First-principles data

Q: What does CCSD(T)//ωB97X-D3(BJ) give for the gas-phase dissociation PO2F → PO2 + F (remark: not checked against measurements)?
A: The ΔE_diss(0 K) is 5.15 eV.